DFT results

Calculations on a Ga atom (bonded to 4 O; to 5 O without the defect; 3.10 Å from the defect) at interstitial H (charge -1; as a hydroxyl; nearest metals Ga at 2.4 Å, Ga at 2.7 Å, In at 2.8 Å, In at 3.0 Å and Ga at 3.1 Å) in amorphous multicomponent oxide with In, Ga and Zn cations in a mole ratio of 1:4:1 with LAK on r²SCAN geometries (remark: such values missed their lab check; a learned potential made the glass; metals trap two of the electrons, and in HSE06 such forms are almost never as stable as charge +1) yield a NQCC C_Q for Ga-71 of 15.3 MHz.

With r²SCAN with HSE06 band edges, we obtain for the Fe interstitial in zinc-blende ZnS (F-43m) (under the most favourable growth conditions for the dopant, Δμ_Fe = 0 eV relative to the elemental phase) (remark: a lower state may be missing; not checked against measurements) an energy of formation for net charge +2 with the electron chemical potential at the VBM of -0.47 eV, an energy of formation for net charge +1 with the electron chemical potential at the VBM of 0.84 eV, an energy of formation for net charge 0 with the electron chemical potential at the VBM of 3.57 eV, an energy of formation for net charge -1 with the electron chemical potential at the VBM of 7.30 eV and an E_form (E_F at midgap) of 2.52 eV.

Calculations on the gas-phase abstraction Zn(C2H5)2 + O → Zn(C2H4)(C2H5) + OH with transition-state theory with Eckart tunneling on ωB97M-V//ωB97X-D3(BJ) (remark: in ωB97M-V at 300 °C it's limited by collisions, so only an upper bound; overstated, as the saddle lies below the reactants; the pair may be trapped as a complex) yield a log10 of the per-collision reaction probability at 100 °C in the high-pressure limit of 0.0, a log10 of the per-collision reaction probability at 200 °C in the high-pressure limit of 0.0, a log10 of the per-collision reaction probability at 300 °C in the high-pressure limit of 0.0 and a log10 of the per-collision reaction probability at 400 °C in the high-pressure limit of 0.0.

Calculations on the aqueous reaction H2O2 + Ge(OH)3(NHGeH3) → Ge(OH)3(OOH) + GeH3(NH2) (undissociated molecules at 1 mol/L in pure water, no explicit solvent) with ωB97M-V/SMD//B3LYP-D4 (remark: checked against only a few measurements) yield a reaction Gibbs energy Δ_rG at 25 °C of 6.8 kJ/mol and an electronic energy change of the reaction of 9.0 kJ/mol.

With r2SCAN meta-GGA, we obtain for a single Co interstitial in amorphous SiO2 containing one OH group for every six Si atoms (ε_F = E_g/2, referenced to the VBM) (remark: not checked against measurements; the glass is a bond-switching model) a most stable charge state of 0.00 e.

With RPBE, we obtain for Zn diffusion along the Ru(0001)/Ti-terminated TiN(111) coincidence interface (coincidence-site match of 16:13 surface cells, θ = 13.9°, TiN strain 0.3%, 0.3%) (remark: the same calculation in r2SCAN missed its lab check; an idealized interface) an activation enthalpy of diffusion in the [2-1-10] direction, including any defect formation enthalpy of 3.35 eV, an activation enthalpy of diffusion in the [01-10] direction, including any defect formation enthalpy of 3.35 eV, a minimum activation energy over directions, referenced to bulk diffusion of -1.06 eV and a Q_gb,min − Q_bulk + E_seg of -1.56 eV.

Calculations on a Ga atom (bonded to 4 O; 2.97 Å from the defect) at an O vacancy (charge +2; the missing O was bonded to 1 Ga and 3 Zn; nearest metals Zn at 2.3 Å, Zn at 2.4 Å, Zn at 2.6 Å, Ga at 3.0 Å and Zn at 3.4 Å) in amorphous multicomponent oxide with In, Ga and Zn cations in a mole ratio of 2:1:3 with r2SCAN meta-GGA (remark: such values missed their lab check; a learned potential made the glass) yield a NQCC C_Q for Ga-71 of 15.1 MHz and an electric field gradient asymmetry parameter of 0.69.

With PBEsol ΔSCF on r²SCAN+rVV10 geometries, we obtain for a surface Ta atom (bonded to 5 N, and to C of the adsorbate; 0.6 Å below the adsorbate-free surface's top heavy atom; one of 2 alike) beside intact adsorbed thiophene on TaN(100) (cubic, clean, distorted) (coverage 0.65 × 10¹⁴ cm⁻²) (remark: its lab check passed, but had no case like this; the thin slab distorts; the surface is metastable, as it has a lower form; the slab is probably too thin, so it may be 0.4 eV off) a Ta 4f7/2 binding energy shift relative to the substrate peak of -0.23 eV.